Calculated properties

Formula  Space group  Case  Functional  E_surf [J/m^2]
Ta6C2N  P-31m  (20-21) surface  DFT (r2SCAN)  3.30